Calculated properties

* Cu2Al3 (P-3m1): hybrid DFT (HSE06) near-Fermi-level density of states (DOS, window half-width ≈ 0.4 eV) 0.213 states/eV per atom
* Ga4N2PAs (Amm2, no. 38): r2SCAN+rVV10 reflectance R at λ = 589 nm 25.75 %, refractive index at 589 nm 3.030, extinction coefficient at 589 nm 0.286, refractive index at 193 nm 2.410, extinction coefficient at 193 nm 2.229
* CoFeAl4 (P4/mmm, no. 123): DFT (r2SCAN) total magnetic moment per atom 0.2 μ_B/atom
* Ba2Cu2BiAs (P-6m2, no. 187), SL with (m, n) = (1, 1): PET-MAD-S 1.6 (machine-learned potential) G_H 27.41 GPa, Young's modulus E in the Hill approximation 69.60 GPa, highest zone-center phonon frequency of the computed cell 179.5 cm^-1, Poisson's ratio (Hill) 0.270, polycrystalline longitudinal sound velocity 3.584 km s⁻¹, transverse elastic wave velocity in the polycrystal 2.013 km s⁻¹